amorphous In-Ga-Zn oxide (In:Ga:Zn = 3:2:1), O atom (bonded to 2 In and 2 Ga; 2.89 Å from the defect) at interstitial H (charge +1; as a hydroxyl; nearest metals Ga at 2.4 Å, In at 2.6 Å, Ga at 2.7 Å, Ga at 2.7 Å and In at 3.2 Å); DFT (r2SCAN) (remark: such values missed their lab check; a learned potential made the glass); ¹⁷O quadrupole coupling C_Q (eQV_zz/h) 3.01 MHz; asymmetry ηQ of the quadrupole coupling tensor 0.66
amorphous indium-zinc oxide (2:1 In:Zn), O atom (bonded to 3 In and 1 Zn; 3.03 Å from the defect) at interstitial H (charge +1; as a hydroxyl; nearest metals Zn at 2.4 Å, Zn at 2.6 Å, In at 2.7 Å, In at 2.9 Å and In at 2.9 Å); DFT (r2SCAN) (remark: such values missed their lab check; a learned potential made the glass); ¹⁷O quadrupole coupling C_Q (eQV_zz/h) 2.65 MHz; asymmetry ηQ of the quadrupole coupling tensor 0.66
amorphous gallium-zinc oxide (5:1 Ga:Zn), O atom (bonded to 3 Ga; 3.60 Å from the defect) at interstitial H (charge +1; as a hydroxyl; nearest metals Ga at 2.4 Å, Zn at 2.5 Å, Zn at 2.5 Å, Ga at 2.6 Å and Ga at 2.8 Å); LAK on r²SCAN geometries (remark: such values missed their lab check; a learned potential made the glass); ¹⁷O quadrupole coupling C_Q (eQV_zz/h) 4.89 MHz
amorphous indium-zinc oxide (1:2 In:Zn), O atom (bonded to 1 In and 3 Zn; 3.67 Å from the defect) at interstitial H (charge +1; as a hydroxyl; nearest metals Zn at 2.4 Å, Zn at 2.5 Å, Zn at 2.5 Å, In at 2.6 Å and Zn at 2.6 Å); HSE06 on r²SCAN geometries (remark: such values missed their lab check; a learned potential made the glass); ¹⁷O quadrupole coupling C_Q (eQV_zz/h) -2.22 MHz
non-crystalline Ga₂O₃, O atom (bonded to 3 Ga at 1.85 Å), undefected host, quenched structure no. 6; r²SCAN with semicore states (remark: such values missed their lab check; a learned potential made the glass); ¹⁷O quadrupole coupling C_Q (eQV_zz/h) 5.63 MHz
amorphous indium-zinc oxide (1:3 In:Zn), O atom (bonded to 1 In and 3 Zn; 2.91 Å from the defect) (the higher in coupling of 2 such) at an O vacancy holding two H (charge 0; as two H on metals; the missing O was bonded to 4 Zn; nearest metals Zn at 1.7 Å, Zn at 2.0 Å, Zn at 2.5 Å, Zn at 3.1 Å and Zn at 3.4 Å); DFT (r2SCAN) (remark: such values missed their lab check; a learned potential made the glass; includes a lasting rearrangement of the glass); ¹⁷O quadrupole coupling C_Q (eQV_zz/h) 2.21 MHz; asymmetry ηQ of the quadrupole coupling tensor 0.83
amorphous gallium-zinc oxide (2:1 Ga:Zn), O atom (bonded to 2 Ga and 2 Zn; 3.00 Å from the defect) at an O vacancy (charge +2; the missing O was bonded to 2 Ga and 1 Zn; nearest metals Ga at 1.9 Å, Ga at 2.0 Å, Zn at 2.0 Å, Zn at 3.2 Å and Ga at 3.3 Å); LAK on r²SCAN geometries (remark: such values missed their lab check; a learned potential made the glass; includes a lasting rearrangement of the glass; the sign means little, as η is near 1); ¹⁷O quadrupole coupling C_Q (eQV_zz/h) 1.93 MHz
amorphous indium-zinc oxide (5:1 In:Zn), O atom (bonded to 3 In and 1 Zn; 3.04 Å from the defect) at an O vacancy holding two H (charge +2; as one H on metal and a hydroxyl; the missing O was bonded to 2 In and 1 Zn; nearest metals Zn at 1.9 Å, In at 2.3 Å, In at 2.5 Å, Zn at 2.7 Å and In at 3.4 Å); HSE06 on r²SCAN geometries (remark: such values missed their lab check; a learned potential made the glass); ¹⁷O quadrupole coupling C_Q (eQV_zz/h) 3.01 MHz
amorphous mixed oxide of indium, gallium and zinc in the atomic proportions 1:4:1, O atom (bonded to 3 Ga; 3.91 Å from the defect) at an O vacancy (charge +2; the missing O was bonded to 1 In and 2 Ga; nearest metals In at 1.8 Å, Ga at 2.2 Å, Ga at 2.5 Å, In at 3.2 Å and Ga at 3.5 Å); DFT (r2SCAN) (remark: such values missed their lab check; a learned potential made the glass; includes a lasting rearrangement of the glass); ¹⁷O quadrupole coupling C_Q (eQV_zz/h) 4.83 MHz; asymmetry ηQ of the quadrupole coupling tensor 0.57
amorphous mixed oxide of indium, gallium and zinc in the atomic proportions 2:3:1, O atom (bonded to 1 In and 2 Ga; 2.98 Å from the defect) at interstitial H (charge +1; as a hydroxyl; nearest metals Ga at 2.6 Å, Zn at 2.6 Å, In at 2.7 Å, In at 2.7 Å and In at 2.7 Å); HSE06 on r²SCAN geometries (remark: such values missed their lab check; a learned potential made the glass; the structure isn't a minimum in HSE06; includes a lasting rearrangement of the glass); ¹⁷O quadrupole coupling C_Q (eQV_zz/h) 5.60 MHz
amorphous gallium-zinc oxide (1:1 Ga:Zn), O atom (bonded to 1 Ga and 2 Zn at 1.82 to 1.91 Å) (the higher in coupling of 2 such), undefected host, quenched structure no. 7; r²SCAN with semicore states (remark: such values missed their lab check; a learned potential made the glass); ¹⁷O quadrupole coupling C_Q (eQV_zz/h) 3.81 MHz
amorphous mixed oxide of indium, gallium and zinc in the atomic proportions 4:1:1, O atom (bonded to 1 In and 2 Zn at 1.91 to 2.12 Å), undefected host, quenched structure no. 6; r²SCAN with semicore states (remark: such values missed their lab check; a learned potential made the glass); ¹⁷O quadrupole coupling C_Q (eQV_zz/h) 5.20 MHz
amorphous gallium-zinc oxide (1:5 Ga:Zn), O atom (bonded to 1 Ga and 3 Zn; 2.72 Å from the defect) at an O vacancy holding one H (charge -1; as H on metal; the missing O was bonded to 1 Ga and 3 Zn; nearest metals Zn at 1.6 Å, Zn at 2.2 Å, Zn at 2.2 Å, Ga at 2.3 Å and Zn at 3.3 Å); DFT (r2SCAN) (remark: such values missed their lab check; a learned potential made the glass; it may ionize in a larger cell; metals trap two of the electrons, and in HSE06 such forms are almost never as stable as charge +1; the sign means little, as η is near 1); ¹⁷O quadrupole coupling C_Q (eQV_zz/h) -3.12 MHz; asymmetry ηQ of the quadrupole coupling tensor 0.93
amorphous mixed oxide of indium, gallium and zinc in the atomic proportions 1:3:2, O atom (bonded to 1 In, 1 Ga and 1 Zn; 3.77 Å from the defect) at interstitial H (charge -1; as H on metal; nearest metals Ga at 1.6 Å, Zn at 2.3 Å, Zn at 2.4 Å, Ga at 2.7 Å and Zn at 3.1 Å); HSE06 on r²SCAN geometries (remark: such values missed their lab check; a learned potential made the glass; usually not the lowest form at this charge); ¹⁷O quadrupole coupling C_Q (eQV_zz/h) 6.61 MHz
amorphous mixed oxide of indium, gallium and zinc in the atomic proportions 2:1:3, O atom (bonded to 2 In, 1 Ga and 1 Zn; 3.01 Å from the defect) at an O vacancy (charge 0; the missing O was bonded to 2 In and 1 Zn; nearest metals In at 2.0 Å, Zn at 2.3 Å, In at 2.6 Å, Zn at 2.6 Å and In at 3.0 Å); HSE06 on r²SCAN geometries (remark: such values missed their lab check; a learned potential made the glass; it may ionize in a larger cell); ¹⁷O quadrupole coupling C_Q (eQV_zz/h) 2.45 MHz
amorphous mixed oxide of indium, gallium and zinc in the atomic proportions 1:1:4, O atom (bonded to 4 Zn; 3.71 Å from the defect) at an O vacancy holding one H (charge -1; as H on metal; the missing O was bonded to 1 Ga and 2 Zn; nearest metals Ga at 1.6 Å, Zn at 1.7 Å, Zn at 2.3 Å, Zn at 3.1 Å and Zn at 3.2 Å); HSE06 on r²SCAN geometries (remark: such values missed their lab check; a learned potential made the glass; metals trap two of the electrons, and in HSE06 such forms are almost never as stable as charge +1); ¹⁷O quadrupole coupling C_Q (eQV_zz/h) -2.24 MHz
amorphous mixed oxide of indium, gallium and zinc in the atomic proportions 2:1:2, O atom (bonded to 3 In and 1 Zn; 3.74 Å from the defect) at an O vacancy (charge 0; the missing O was bonded to 1 In and 3 Zn; nearest metals Zn at 1.5 Å, In at 1.9 Å, Zn at 2.3 Å, Zn at 2.5 Å and Zn at 3.7 Å); DFT (r2SCAN) (remark: such values missed their lab check; a learned potential made the glass); ¹⁷O quadrupole coupling C_Q (eQV_zz/h) -2.74 MHz; asymmetry ηQ of the quadrupole coupling tensor 0.47
amorphous In-Ga oxide (In:Ga = 1:1), O atom (bonded to 2 In and 1 Ga; 2.91 Å from the defect) at an O vacancy holding one H (charge +1; as H on metal; the missing O was bonded to 1 In and 2 Ga; nearest metals Ga at 1.9 Å, Ga at 1.9 Å, In at 2.4 Å, In at 3.4 Å and Ga at 3.5 Å); DFT (r2SCAN) (remark: such values missed their lab check; a learned potential made the glass); ¹⁷O quadrupole coupling C_Q (eQV_zz/h) 5.33 MHz; asymmetry ηQ of the quadrupole coupling tensor 0.49
amorphous mixed oxide of indium, gallium and zinc in the atomic proportions 3:1:2, O atom (of a hydroxyl; neighbours Zn at 1.89 Å (which has 4 O), Zn at 1.97 Å (5 O); H at 0.968 Å; 0.97 Å from the defect) at interstitial H (charge -1; as a hydroxyl; nearest metals Zn at 2.4 Å, Zn at 2.5 Å, Ga at 2.9 Å, Ga at 3.2 Å and In at 3.3 Å); LAK on r²SCAN geometries (remark: such values missed their lab check; a learned potential made the glass; it may ionize in a larger cell; metals trap two of the electrons, and in HSE06 such forms are almost never as stable as charge +1; includes a lasting rearrangement of the glass; the sign means little, as η is near 1); ¹⁷O quadrupole coupling C_Q (eQV_zz/h) -6.87 MHz; asymmetry ηQ of the quadrupole coupling tensor 0.94
amorphous In-Ga oxide (In:Ga = 1:2), O atom (bonded to 3 Ga; 3.95 Å from the defect) at an O vacancy (charge +2; the missing O was bonded to 2 In and 1 Ga; nearest metals In at 1.6 Å, Ga at 2.6 Å, In at 2.6 Å, Ga at 3.1 Å and Ga at 3.6 Å); DFT (r2SCAN) (remark: such values missed their lab check; a learned potential made the glass; includes a lasting rearrangement of the glass); ¹⁷O quadrupole coupling C_Q (eQV_zz/h) 5.47 MHz; asymmetry ηQ of the quadrupole coupling tensor 0.52
amorphous mixed oxide of indium, gallium and zinc in the atomic proportions 1:2:1, O atom (bonded to 1 In and 2 Ga at 1.84 to 2.18 Å), undefected host, quenched structure no. 5; r²SCAN with semicore states (remark: such values missed their lab check; a learned potential made the glass); ¹⁷O quadrupole coupling C_Q (eQV_zz/h) 5.73 MHz
amorphous In-Ga-Zn oxide (In:Ga:Zn = 5:1:3), O atom (bonded to 1 In and 2 Zn at 1.90 to 2.05 Å), defect-free, quenched sample 5; LAK on r²SCAN geometries (remark: such values missed their lab check; a learned potential made the glass); ¹⁷O quadrupole coupling C_Q (eQV_zz/h) 4.08 MHz
amorphous indium-gallium oxide (2:1 In:Ga), O atom (bonded to 2 In and 1 Ga at 1.93 to 2.15 Å), undefected host, quenched structure no. 8; LAK on r²SCAN geometries (remark: such values missed their lab check; a learned potential made the glass); ¹⁷O quadrupole coupling C_Q (eQV_zz/h) 3.47 MHz
amorphous In-Ga oxide (In:Ga = 3:1), O atom (bonded to 4 In; 3.64 Å from the defect) at an O vacancy with one H 2.3 Å away (charge -1; as H on metal; the missing O was bonded to 4 In; the metals nearest to the vacant site are Ga at 1.6 Å, In at 2.2 Å, In at 2.3 Å, In at 2.6 Å and In at 3.7 Å); DFT (r2SCAN) (remark: such values missed their lab check; a learned potential made the glass; it may ionize in a larger cell; metals trap two of the electrons, and in HSE06 such forms are almost never as stable as charge +1); ¹⁷O quadrupole coupling C_Q (eQV_zz/h) 2.75 MHz; asymmetry ηQ of the quadrupole coupling tensor 0.83